| Formula | Symmetry | Case | Method | Remark | Result |
|---|---|---|---|---|---|
| VHf4N4(110) surface | I4/m | 9.8 Å film | PBEsol+DMFT | - | calculated band gap 0.00 eV |
| ordered NaSe0.5S0.5 | P63mc | - | PBEsol | - | mean electron effective mass 0.34 m_e |
| Bi2La3Te | P-3m1 | Te_i^0 defect, 24-atom cell, from the pure elements | HSE06 | doubtful: it includes the strain energy of another functional's geometry | formation energy 1.64 eV |
| Cu5As2O10 | P-1 | neutral Cu vacancy (site 3 of 3), 34-atom cell | PBEsol | doubtful: the moment doesn't fit the electron count, so bands are partly filled on this k-mesh | density of states within about 0.4 eV of the Fermi level 0.386 states/eV per atom; spin polarisation near the Fermi level -1.26 %; net spin moment of the cell 2.861 μB; largest spin moment on one atom 0.528 μB |
| Mn2Fe | C2/m | (110) surface, 11.7 Å film | SOGGA | doubtful: it includes the strain energy of another functional's geometry | surface energy 3.63 J/m2 |
| WNiO4(010) surface | P21/c | 9.3 Å film | BEEF-vdW | - | ionization energy 7.29 eV |
| Co3FeGe(001) surface | Cmcm | 5.9 Å film | HSE06 | - | calculated band gap 0.00 eV |
| AlLaGe2 | - | (001) thin film, about 7 Å thick (on the ordered crystal's own axes), with Co for the outermost Al | HSE06 | doubtful: this k-mesh is coarse for a metal | work function 3.95 eV |
| YPd2ZnGa2 | P-3m1 | (11-20) surface, 6.4 Å film | PBEsol | doubtful | density of states within about 0.2 eV of the Fermi level 0.550 states/eV per atom |
| V2AlC MAX phase | P63/mmc | Cd substituting for Al, 1 in 8 | PBEsol | - | density of states within about 0.4 eV of the Fermi level 0.560 states/eV per atom |
| Ga6HfSc | P4/mmm | V_Ga^0 defect (next to 8 Ga and 4 Hf), 32-atom cell, from the pure elements | r2SCAN | doubtful | formation energy 0.38 eV |
| HfCoF6 | Fm-3m | Cr_Co defect, 1 in 4 | PBEsol | doubtful: the run may have ended in a false, metastable or unconverged electronic or spin state | density of states within about 0.4 eV of the Fermi level 0.457 states/eV per atom; spin polarisation near the Fermi level -68.25 %; net spin moment of the cell 11.97 μB; largest spin moment on one atom 2.918 μB |